Computed values

Formula & Symmetry & Case & Functional & Remark & Result \\
\hline
LaBi$_2$O$_4$Cl & P4/mmm & -0.5% biaxial strain in the (001) plane & PBEsol & - & average electron effective mass 0.26 m₀ \\
Hf$_3$Ta$_5$N$_8$ & Amm2 & - & rVV10 & - & density of electronic states g(E) within roughly 0.4 eV on either side of the Fermi level 0.330 states/eV per atom \\
Si$_2$CSn & Ama2 & - & HSE06 & doubtful: it includes the strain energy of another functional's geometry & enthalpy of formation 0.52 eV atom⁻¹ \\
La$_4$SbP$_2$Se & P2/m & - & optB88-vdW & - & density of electronic states g(E) within roughly 0.2 eV on either side of the Fermi level 0.333 states/eV per atom \\